First-principles data

formula & space group & system & functional & result & measured \\
\hline
monoclinic RaB$_2$S$_4$ & C2/c, monoclinic & - & r2SCAN+rVV10 & cell volume per atom 21 Å3/atom & - \\
Nd3AgSnS7 & P63 & no spin & DFT (r2SCAN) & cell volume per atom 23 Å3/atom & - \\
rhombohedral TlSnF$_3$ & R3m, rhombohedral & - & r2SCAN+rVV10 & E$_f$ -2.2 eV per atom & - \\
Zn3Te2I2 & Pmc21 & - & r2SCAN+D4 & cell volume per atom 32 Å3/atom & - \\
CaHf2N3 & P-3m1 & - & r2SCAN+rVV10 & crystal density 9.82 g/cm³; energy relative to the most stable decomposition products -10 meV/atom; cohesive energy 6.94 eV per atom; DOS at the Fermi level 0.17 per eV per atom & - \\
CaY2C6 & C2/m & wavelength: 532, thickness: 10 & DFT-PBEsol & smallest principal plasma frequency ħω_p 3.54 eV; spectral width of the transparent region above the lowest plasmon frequency 0.59 eV; R(532 nm) 47 %; −ε′/ε″ (532 nm) 1.81; L* value 81; a* 7 & - \\
tetragonal SrPbAlNbO$_6$ & P4$_2$/mmc, tetragonal & - & hybrid DFT (HSE06) & calculated band gap 3.7 eV & - \\
tetragonal Sr$_2$IrH$_5$ & I4mm, tetragonal & temperature: 600, doping: 20 & DFT (r2SCAN) & n-type conductivity mass at 600 K and a doping level of 10²⁰ cm⁻³ 0.93 m_0; Fermi surface complexity factor at 600 K for an electron concentration of 10²⁰ cm⁻³ 2.9; best-axis power factor S²σ at optimal electron doping at 600 K for a relaxation time of 10 fs 41.7 μW/(cm K²); transport effective mass of holes for p = 10²⁰ cm⁻³ at 600 K 1.47 m_0; Fermi surface complexity factor at 600 K for a hole concentration of 10²⁰ cm⁻³ 1.7; best-axis power factor S²σ at optimal hole doping at 600 K for a relaxation time of 10 fs 37.6 μW/(cm K²) & - \\
orthorhombic InSeI & Pnma, orthorhombic & - & a calculation of effective masses (r2SCAN on HSE06+D3's structure, without spin-orbit coupling) & ⟨m$_h$*⟩ 0.85 m_0; electron density-of-states effective mass 0.23 m_0; m*$_e$ along the lightest axis 0.22 m_0; effective electron mass m$_n$* in the direction of largest mass 0.26 m_0; vertical energy gap from the conduction band edge to the next band up 0.77 eV; hole DOS mass 1.68 m_0 & - \\
nevskite (BiSe) & P-3m1 & - & hybrid DFT (HSE06) & calculated band gap 0.0 eV & - \\
tetragonal K$_2$SbO(PO$_4$) & P4/nmm, tetragonal & - & DFT (r2SCAN) & cell volume per atom 17 Å3/atom & - \\
SrRhSb & P-6m2 & - & DFT (LDA) & crystal density 6.93 g/cm³; DOS at the Fermi level 0.88 per eV per atom & - \\
Li2GeO3 & Cmc21 & - & DFT (r2SCAN) & electron density-of-states effective mass 0.54 m_0; m*$_e$ along the lightest axis 0.48 m_0; effective electron mass m$_n$* in the direction of largest mass 0.59 m_0; vertical energy gap from the conduction band edge to the next band up 3.44 eV; hole DOS mass 7.58 m_0; lowest hole effective mass in any crystal direction 2.86 m_0 & - \\
monoclinic Sr$_2$UO$_5$ & P2$_1$/c, monoclinic & temperature: 300 & DFT (r2SCAN) & largest principal value of the r2SCAN BTE lattice thermal conductivity tensor at room temperature 2.07 W/m-K; Tr(κ$_L$)/3 of the isotopically pure material at room temperature (BTE, r2SCAN functional) 1.86 W/m-K; four-phonon (4ph) share of scattering among the phonons responsible for heat transport at room temperature from the Peierls–Boltzmann equation in r2SCAN 16 %; phonon mean free path at which the normalized cumulative κ$_L$ reaches 0.5 (BTE with r2SCAN, T = 300 K) 21.4 nm & - \\
rhombohedral Sn$_2$P$_2$Se$_6$ & R$\bar{3}$, rhombohedral & - & r2SCAN+rVV10 & E$_f$ -0.3 eV per atom & - \\
orthorhombic MoO$_3$ & Cmcm, orthorhombic & - & r2SCAN, of the electrons alone, at long wavelengths & birefringence 0.516; RI 2.277 & MoO3 (Pnma): refractive index 2.3 \\